Calculated properties

HSE06+D3(BJ) predicts that a sheet of BiTeCl (+1.6% uniaxial strain along a shortest lattice vector) has a theoretical band gap of 2.43 eV. DFT (r2SCAN) predicts that Cd1 S2 Te2 Zn3 [Cmm2, no. 35] (+1% axial strain in the [001] direction) has a mean electron effective mass of 0.15 m_e. PET-OMat-S+D3(BJ) (machine-learned potential) predicts that ordered Ga<sub>0.5</sub>Al<sub>0.5</sub>N [P3m1, no. 156] (+1.5% axial strain along [1-100] at fixed cross-section) has an energy relative to the unstrained cell of 2.798 meV/atom and a uniaxial stress, positive in tension of 5.361 GPa. DFT (r2SCAN) predicts that α-Ta<sub>2</sub>C (biaxial ε<sub>∥</sub> = -1.5%, (0001) plane) has a lowest optical phonon at the zone centre (negative if imaginary) of 125.0 cm⁻¹. DFT (r2SCAN) predicts that ordered Sn<sub>0.75</sub>Si<sub>0.25</sub>O<sub>2</sub> [C2/m, no. 12] (biaxial ε<sub>∥</sub> = +1%, (001) plane) has a lattice constant a of 9.209 Å, a lattice constant b of 6.227 Å, a lattice constant c of 4.616 Å, a density of 6.427 g/cm³, a mean distance to the nearest neighbour of 1.904 Å and a shortest distance from Sn to its first shell of neighbours of 1.998 Å. PET-OMAD-S (machine-learned potential) gives Li1 Mg14 O16 Sb1 [P4/mmm, no. 123] a volume of 9.8 Å³/atom. DFT (PBEsol) gives Au4 F1 P1 [P-43m, no. 215] a mean electron effective mass of 0.14 m_e. DFT (PBE) gives ordered W<sub>0.6</sub>Mo<sub>0.4</sub>Si<sub>2</sub> [C2/m, no. 12] (+1% axial strain in the [010] direction) a theoretical band gap of 0.00 eV.